Simulation summary

- tetragonal RuSi2 (I4/mcm, tetragonal): OFR2 cell volume per atom 14.0 Å3/atom
- monoclinic Sr6SSe3Te2 (C2/m, monoclinic): PBE0+SOC computed direct band gap 3.340 eV
- triclinic CsC4N3 (P-1, triclinic): r²SCAN density ρ 1.907 g cm⁻³, average nearest-neighbor distance ⟨dNN⟩ 1.450 angstrom, unit-cell parameter b 9.071 angstrom, cell parameter along the c axis 10.08 angstrom
- trigonal BaRaPd2O6 (P3m1, trigonal): HSE06 computed direct band gap 3.634 eV, direction-averaged hole mass mh (harmonic mean) 1.818 m₀, G_VRH 28.06 GPa, Hill Young's modulus EH 73.72 GPa, elastic tensor component C11 114.1 GPa, elastic tensor component C12 40.51 GPa
- LaIrCu (P-6m2): PBEsol (remark: without LO-TO splitting) highest optical phonon frequency at Γ 227 cm⁻¹
- Hf3S2Se2Te2 (P3m1), -0.75% biaxial strain in the (0001) plane: rVV10 (remark: without LO-TO splitting) highest optical phonon frequency at Γ 283 cm⁻¹
- monoclinic MgCd3S2Se2 (Pm, monoclinic): SevenNet-0+D3(BJ) (machine-learned potential) compression modulus 51 GPa
- monoclinic Ca2Pb3O8 (C2/m, monoclinic): r²SCAN cell volume per atom 15.3 Å3/atom